First-principles data

Q: What does GGA-PBE give for Li₂OsFeN₆ (R3̄) (at 4 GPa)?
A: The lattice constant a is 5.143 Å, the lattice constant c is 12.23 Å, the density is 6.114 g/cm³, the mean distance to the nearest neighbour is 1.895 Å, the shortest distance from Os to its first shell of neighbours is 1.933 Å and the longest distance from Os to its first shell of neighbours is 1.933 Å.